1. Ti13NiGe2O32 (space group Immm): r2SCAN+U bulk modulus 236 GPa